Calculated properties

Formula  Space group  Case  Functional  Remark  RPBE adsorption energy of OOH [eV]
Pt₈Ag₁₄F (platinum silver fluoride)  R3̄m  (0001) facet  RPBE  -  4.54
Pt₂Te₃ (platinum telluride)  R3̄c  (0001) facet, slab: large  RPBE  -  4.13
As7 Cu4 O24 Te1(110) slab  Pmm2  -  RPBE  relaxed again into space group Pm, with a volume 26% larger than its try's  3.56
Pd₄Hg₅Sb (palladium mercury antimonide)  Cmmm  (010) facet  RPBE  relaxed again to a b axis 6% longer than its try's  4.05
Cu9 La2 O36 Ru4 Ti8(001) slab  Immm  slab: large  RPBE  -  3.87
Nb3 S4 Se1(0001) slab  R3m  slab: large  RPBE  -  4.82